Computed values

the (307)[010] symmetric tilt grain boundary in WSi2 with the C11b structure was studied in r2SCAN, where its radius of the largest sphere that contains no nucleus equals 2.10 angstrom.

Within r2SCAN, the (22-41) twin boundary in WC-type MoP is found to have a radius of the largest sphere that contains no nucleus of 2.32 angstrom.

Within r2SCAN, the symmetrical tilt grain boundary (11-27)[1-100] in hcp rhenium (remark: may depend on the cell's size) is found to have a radius of the largest sphere that contains no nucleus of 2.25 angstrom.

Within r2SCAN, the Σ3 (552)/(112)[1-10] asymmetric tilt grain boundary in CsCl-type RuAl is found to have a radius of the largest sphere that contains no nucleus of 1.99 angstrom.

Within r2SCAN, the Σ27 (552)[1-10] symmetric tilt grain boundary in fcc Rh is found to have a radius of the largest sphere that contains no nucleus of 2.06 angstrom.

Within r2SCAN, the (31-43) twin–matrix interface in WC-type WC is found to have a radius of the largest sphere that contains no nucleus of 2.01 angstrom.

Within r2SCAN, the Σ11 (77-1)/(-5-57)[1-10] asymmetric tilt grain boundary in diamond-cubic Ge (remark: a lower structure may exist; may depend on the cell's size) is found to have a radius of the largest sphere that contains no nucleus of 2.83 angstrom.

the Σ5 (430)/(100)[001] asymmetric tilt grain boundary in diamond-cubic Si was studied in r2SCAN, where its radius of the largest sphere that contains no nucleus equals 2.55 angstrom.

the Σ89 (994)[1-10] symmetric tilt grain boundary in bcc Mo was studied in r2SCAN, where its radius of the largest sphere that contains no nucleus equals 2.15 angstrom.

Within r2SCAN, the Σ73 (981)[-111] symmetric tilt grain boundary in bcc W is found to have a radius of the largest sphere that contains no nucleus of 2.04 angstrom.

the Σ61 (650)[001] symmetric tilt grain boundary in fcc Ir was studied in r2SCAN, where its radius of the largest sphere that contains no nucleus equals 2.13 angstrom.

Within r2SCAN, the Σ3 (111)[1-10] symmetric tilt grain boundary in L12 Al3Sc is found to have a radius of the largest sphere that contains no nucleus of 2.04 angstrom.

the asymmetric 44.4° grain boundary (1 -11 5)/(-1 -1 1) (Σ21) in CsCl-type NiAl was studied in r2SCAN, where its largest Voronoi-vertex distance to the nearest nucleus equals 2.06 angstrom.

a twin boundary along (411) in the β phase of tin was studied in r2SCAN (remark: r2SCAN puts another bulk phase lower), where its radius of the largest sphere that contains no nucleus equals 2.58 angstrom.

the Σ51 (117)[1-10] symmetric tilt grain boundary in fcc Ag was studied in r2SCAN, where its radius of the largest sphere that contains no nucleus equals 2.23 angstrom.

the (203)[010] symmetric tilt grain boundary in MoSi2 with the C11b structure was studied in r2SCAN, where its radius of the largest sphere that contains no nucleus equals 2.14 angstrom.

Within r2SCAN, the Σ51 (117)[1-10] symmetric tilt grain boundary in rock-salt TiN is found to have a radius of the largest sphere that contains no nucleus of 2.70 angstrom.

Within r2SCAN, the RhSi grain boundary (MnP structure type, asymmetric, 67°, planes (1 -2 0)/(-1 -4 2)) is found to have a largest Voronoi-vertex distance to the nearest nucleus of 2.29 angstrom.

Within r2SCAN, the Σ3 [1-10] (552)/(112) asymmetric tilt boundary in CsCl-type RhAl is found to have a radius of the largest sphere that contains no nucleus of 2.16 angstrom.

Within r2SCAN, the Σ3 (77-2)/(1 1 10)[1-10] asymmetric tilt grain boundary in bcc Nb is found to have a radius of the largest sphere that contains no nucleus of 2.06 angstrom.

the asymmetric 43.2° grain boundary (5 -8 4)/(-10 -2 1) (Σ35) in fcc Cu was studied in r2SCAN, where its largest Voronoi-vertex distance to the nearest nucleus equals 2.03 angstrom.

the complex stacking fault on (1 1 1) with displacement vector 1/6[1 1 -2] in L12 Al3Li was studied in r2SCAN, where its largest Voronoi-vertex distance to the nearest nucleus equals 2.00 angstrom.

the (223)[1-10] symmetric tilt CSL boundary (Σ = 17) in B1-phase ZrN was studied in r2SCAN, where its radius of the largest sphere that contains no nucleus equals 2.34 angstrom.

Within r2SCAN, the Σ57 (871)[-111] symmetric tilt grain boundary in fcc Al (remark: may depend on the cell's size) is found to have a radius of the largest sphere that contains no nucleus of 2.17 angstrom.

the (210) twin interface in monoclinic ZrO2 was studied in r2SCAN, where its radius of the largest sphere that contains no nucleus equals 2.17 angstrom.

Within r2SCAN, the symmetric (102)[010] tilt boundary of a rutile TiO2 bicrystal (remark: may depend on the cell's size) is found to have a radius of the largest sphere that contains no nucleus of 1.94 angstrom.

Within r2SCAN, the Σ5 (001) twist grain boundary in rock-salt HfN is found to have a radius of the largest sphere that contains no nucleus of 2.44 angstrom.

Within r2SCAN, the asymmetric 14.6° tilt grain boundary about [0001], (5 -9 4 0)/(1 -3 2 0) in hcp Ru is found to have a largest Voronoi-vertex distance to the nearest nucleus of 2.04 angstrom.

the (20-21) twin boundary of WC-structured TaN was studied in r2SCAN (remark: a lower structure may exist), where its radius of the largest sphere that contains no nucleus equals 2.23 angstrom.

the Σ61 (954)[-111] symmetric tilt grain boundary in bcc Ta was studied in r2SCAN (remark: may depend on the cell's size), where its radius of the largest sphere that contains no nucleus equals 2.03 angstrom.

the Σ13 (510)[001] symmetric tilt grain boundary in rock-salt MgO was studied in r2SCAN, where its radius of the largest sphere that contains no nucleus equals 2.94 angstrom.